Calculated properties

Mn6LuSe8 (Fm-3m), +2% [111] uniaxial strain by PET-OMat-S (machine-learned potential) (remark: not the ground state) -> energy relative to the unstrained cell 1.096 meV/atom, uniaxial stress, positive in tension 0.577 GPa
Au4V (C2/m), under biaxial strain of +1% in the (100) plane by MACE-MPA-0 (machine-learned potential) -> energy relative to the unstrained cell 1.471 meV/atom, mean in-plane stress, positive in tension 1.332 GPa
ordered W0.6Mo0.4 (Fmmm), -0.75% [001] uniaxial strain by EAM (force field) -> energy relative to the unstrained cell 1.042 meV/atom, uniaxial stress, positive in tension -2.807 GPa
niobium monoarsenide (I4_1md), applied [001]–[110] shear of +3.38% by WC -> energy relative to the unstrained cell 4.756 meV/atom, shear stress 2.888 GPa
Li2Au2La (I4/mmm), under biaxial strain of -0.8% in the (001) plane by CHGNet 0.3.0 (machine-learned potential) -> energy relative to the unstrained cell 0.471 meV/atom, mean in-plane stress, positive in tension -0.443 GPa
ZnUBa2O6 (Fm-3m), under biaxial strain of +3% in the (001) plane by DFT (PBEsol) -> energy relative to the unstrained cell 11.66 meV/atom, mean in-plane stress, positive in tension 3.984 GPa
Zn3SSeTe (Imm2), ε = +3% along [010], all other strain components zero by Stillinger-Weber (force field) -> energy relative to the unstrained cell 9.296 meV/atom, uniaxial stress, positive in tension 3.959 GPa
CuMgRbTe2 (I-4m2), +1% [110] uniaxial strain by PET-OMAD-S (machine-learned potential) -> energy relative to the unstrained cell 0.263 meV/atom, uniaxial stress, positive in tension 0.300 GPa
PdRb2H6 (Fm-3m), ε_biax = +1% in the (001) plane, all other strains zero by DFT (PBEsol) -> energy relative to the unstrained cell 0.348 meV/atom, mean in-plane stress, positive in tension 0.335 GPa
GaIn5P6 (P3m1), under biaxial strain of -2% in the (0001) plane by GFN1-xTB (tight binding) -> energy relative to the unstrained cell 8.559 meV/atom, mean in-plane stress, positive in tension -2.681 GPa
ZnPb5Se6 (C2/m), +2% [001] uniaxial strain by PET-OMAD-S (machine-learned potential) -> energy relative to the unstrained cell 1.384 meV/atom, uniaxial stress, positive in tension 0.824 GPa
AlYO2S (P4mm), ε_biax = -3.6% in the (001) plane, all other strains zero by SevenNet-l3i5 (machine-learned potential) -> energy relative to the unstrained cell 42.64 meV/atom, mean in-plane stress, positive in tension -13.78 GPa